DFT results

When ordered Sn2Ge1.5Si0.5Pb (R3m, no. 160) is calculated with HSE06 (remark: doubtful: the cell and its end members may not have kept one structure), the excess enthalpy over a mechanical mixture of R3m Sn4Ge3Si3 and R3m Sn4Ge3Pb3 is 57.47 meV atom⁻¹.